| Compound | System | Method | Remark | Energy difference ΔE relative to the polar phase [meV per 4-atom cell] |
|---|---|---|---|---|
| single layer of SnS-type SnSe | in a form with the polar displacement along the diagonal, on its own relaxed lattice | r2SCAN+rVV10 | not checked against measurements | 15.59 |